Computed values

At the r2SCAN level, V3P2 (space group #62) shows an average volume per atom of 13.0 Å3/atom.